ordered Mg0.75Zn0.25O(100) surface [P4/nmm], 4.5 Å slab by PBEsol+D3(BJ) → ionization energy 3.77 eV